DFT results

| crystal | symmetry | system | experimental value | functional | result |
|---|---|---|---|---|---|
| PbTiO4 | Cmmm | - | - | r2SCAN+rVV10 | crystal density 7.32 g/cc; decomposition energy ΔE_d (compound minus competing phases) 52 meV/atom; atomisation energy per atom 5.39 eV per atom |
| Zn₄InP₅ | Cmc2₁, orthorhombic | - | - | r2SCAN+rVV10 | crystal density 4.81 g/cc; decomposition energy ΔE_d (compound minus competing phases) 76 meV/atom; atomisation energy per atom 2.93 eV per atom |
| Y₃CuO₅ | P2₁/m, monoclinic | - | - | r2SCAN meta-GGA | crystal density 5.11 g/cc; decomposition energy ΔE_d (compound minus competing phases) 73 meV/atom; atomisation energy per atom 6.62 eV per atom |
| Sr₂CaSe | P4/nmm, tetragonal | - | - | DFT (PBEsol) | crystal density 3.14 g/cc; decomposition energy ΔE_d (compound minus competing phases) 74 meV/atom; density of states at the Fermi level 0.78 per eV per atom |
| Bi₂ZnZrO₆ | P2₁/c, monoclinic | - | - | r2SCAN+rVV10 | crystal density 7.83 g/cc; decomposition energy ΔE_d (compound minus competing phases) 26 meV/atom; atomisation energy per atom 5.11 eV per atom |
| AgTiO(PO4) | Pnna | no spin | - | r2SCAN+rVV10 | crystal density 4.32 g/cc; atomisation energy per atom 5.62 eV per atom |
| CaTi5Ag | Cmc21 | - | - | r2SCAN meta-GGA | crystal density 4.61 g/cc; decomposition energy ΔE_d (compound minus competing phases) 37 meV/atom; atomisation energy per atom 4.10 eV per atom; density of states at the Fermi level 0.68 per eV per atom |
| Sr2TaP2 | P4/nmm | - | - | r2SCAN meta-GGA | crystal density 5.33 g/cc; decomposition energy ΔE_d (compound minus competing phases) 165 meV/atom; atomisation energy per atom 4.64 eV per atom; density of states at the Fermi level 0.34 per eV per atom |
| MnCo₂B | Immm, orthorhombic | - | - | r2SCAN meta-GGA | crystal density 7.76 g/cc; decomposition energy ΔE_d (compound minus competing phases) 282 meV/atom; atomisation energy per atom 4.72 eV per atom; density of states at the Fermi level 0.53 per eV per atom |
| Sr2Al2O5 | P-1 | - | - | r2SCAN meta-GGA | crystal density 3.89 g/cc; decomposition energy ΔE_d (compound minus competing phases) 5 meV/atom; atomisation energy per atom 6.03 eV per atom |
| Ga2HfO5 | Cc | - | - | r2SCAN meta-GGA | crystal density 7.91 g/cc; decomposition energy ΔE_d (compound minus competing phases) 39 meV/atom; atomisation energy per atom 5.97 eV per atom |
| MnSO₄·H₂O | C2/c, monoclinic | - | density = 2.95 g/cm³ (szmikite) | r2SCAN+U | crystal density 2.91 g/cc; decomposition energy ΔE_d (compound minus competing phases) -17 meV/atom |
| FePdSi | Pnma, orthorhombic | without spin polarization | - | r2SCAN meta-GGA | crystal density 8.48 g/cc; atomisation energy per atom 4.63 eV per atom; density of states at the Fermi level 0.674 per eV per atom |
| PdCu2Sb2 | P63/mmc | - | - | r2SCAN+rVV10 | crystal density 8.65 g/cc; decomposition energy ΔE_d (compound minus competing phases) 197 meV/atom; atomisation energy per atom 3.68 eV per atom; density of states at the Fermi level 0.35 per eV per atom |
| TiCr₂Al | Fm3̄m, cubic | - | - | r2SCAN meta-GGA | crystal density 5.06 g/cc; decomposition energy ΔE_d (compound minus competing phases) 106 meV/atom; atomisation energy per atom 3.93 eV per atom; density of states at the Fermi level 1.13 per eV per atom |
| SrFe₂SiO₅ | P4/nmm, tetragonal | - | - | r2SCAN+U | crystal density 3.59 g/cc; decomposition energy ΔE_d (compound minus competing phases) 241 meV/atom |
| Mg₂Ti₂Se₅ | C2/m, monoclinic | - | - | r2SCAN+rVV10 | crystal density 4.81 g/cc; decomposition energy ΔE_d (compound minus competing phases) 35 meV/atom; atomisation energy per atom 4.38 eV per atom; density of states at the Fermi level 0.15 per eV per atom |
| MgHfF₆ | Fm3̄m, cubic | - | - | r2SCAN meta-GGA | crystal density 4.18 g/cc; decomposition energy ΔE_d (compound minus competing phases) -10 meV/atom; atomisation energy per atom 5.66 eV per atom |
| TlRuO₄ | P2₁/c, monoclinic | - | - | r2SCAN+U | crystal density 8.43 g/cc; decomposition energy ΔE_d (compound minus competing phases) 49 meV/atom |
| Cu₃AsP | P4/nmm, tetragonal | - | - | r2SCAN+rVV10 | crystal density 6.75 g/cc; decomposition energy ΔE_d (compound minus competing phases) 108 meV/atom; atomisation energy per atom 3.76 eV per atom; density of states at the Fermi level 0.41 per eV per atom |
| AuGeNbO₅ | Pca2₁, orthorhombic | - | - | r2SCAN meta-GGA | crystal density 8.00 g/cc; decomposition energy ΔE_d (compound minus competing phases) 85 meV/atom; atomisation energy per atom 5.37 eV per atom |
| Ga₂Se₂S | Cc, monoclinic | - | - | r2SCAN+rVV10 | crystal density 4.66 g/cc; atomisation energy per atom 3.64 eV per atom |
| Ca₂SnI₃ | P3m1, trigonal | - | - | r2SCAN+rVV10 | crystal density 4.25 g/cc; decomposition energy ΔE_d (compound minus competing phases) 13 meV/atom; atomisation energy per atom 3.56 eV per atom |
| SrMnO₂(SO₄) | P2₁/c, monoclinic | - | - | r2SCAN+U | crystal density 3.93 g/cc; decomposition energy ΔE_d (compound minus competing phases) 55 meV/atom |
| Fe₂Co₃ | R3̄m, rhombohedral | - | - | r2SCAN meta-GGA | crystal density 8.47 g/cc; atomisation energy per atom 4.85 eV per atom; density of states at the Fermi level 0.505 per eV per atom |
| MgAl3O | P3m1 | - | - | r2SCAN meta-GGA | crystal density 2.98 g/cc; decomposition energy ΔE_d (compound minus competing phases) 30 meV/atom; atomisation energy per atom 4.22 eV per atom; density of states at the Fermi level 0.22 per eV per atom |
| Sr₂(C₂O₄)(O₂) | Cmmm, orthorhombic | - | Sr2(C2O4)(O2) (strontianite, Pnma): density = 3.78 g/cm³ | r2SCAN meta-GGA | crystal density 3.33 g/cc; decomposition energy ΔE_d (compound minus competing phases) 577 meV/atom; atomisation energy per atom 5.47 eV per atom |
| LaMgCo₂ | Pmma, orthorhombic | - | - | r2SCAN meta-GGA | crystal density 5.86 g/cc; decomposition energy ΔE_d (compound minus competing phases) 43 meV/atom; atomisation energy per atom 3.81 eV per atom; density of states at the Fermi level 0.56 per eV per atom |
| CaFe₂(CO₃)₄ | P1̄, triclinic | - | - | r2SCAN+U | crystal density 3.08 g/cc |
| V₂NiCu | P4/nmm, tetragonal | - | - | r2SCAN meta-GGA | crystal density 7.71 g/cc; decomposition energy ΔE_d (compound minus competing phases) 60 meV/atom; atomisation energy per atom 4.55 eV per atom; density of states at the Fermi level 0.82 per eV per atom |
| Gd₅Si₃B | P6₃/mcm, hexagonal | - | - | r2SCAN meta-GGA | crystal density 7.03 g/cc; decomposition energy ΔE_d (compound minus competing phases) 200 meV/atom; atomisation energy per atom 5.02 eV per atom; density of states at the Fermi level 0.48 per eV per atom |
| Zn₂MnSnO₆ | P1, triclinic | - | - | r2SCAN+U+rVV10 | crystal density 6.14 g/cc; decomposition energy ΔE_d (compound minus competing phases) 46 meV/atom |